Within HSE06-D3(BJ)//r2SCAN+rVV10 with a ωB97M-V cluster correction, the reaction O-H* + SiH2Me2 → O-SiHMe2* + H2 (first ligand exchange) on (101) surface of α-cristobalite SiO$_{2}$ with 4.9 Q³ silanols per nm² (cell area 1.63 nm²) (remark: r2SCAN+rVV10 missed its lab check on barriers) is found to have an E$_{a}$ (from the adsorbed state) of 1.72 eV, a TS energy relative to isolated reactants of 1.31 eV, a transition-state energy relative to the adsorbed products of 2.65 eV and an effective barrier with desorption included (largest climb from any state to a later one along the reaction path) of 1.72 eV.
Within r2SCAN+rVV10, the reaction GeH4(g) → GeH3* + H* (dissociative adsorption; GeH3 goes to the In atom and H to the As atom) at two bonded surface atoms (bare In and bare As) on adsorbate-free InAs(110) (1.57 nm² supercell) (remark: this method missed its lab check on barriers) is found to have an activation barrier from the adsorbed state of 1.28 eV, an E$_{TS}$ relative to separated reactants of 0.94 eV, an energy barrier of the reverse step of 1.09 eV and an overall energy barrier (largest rise from any state to a later one) of 1.28 eV.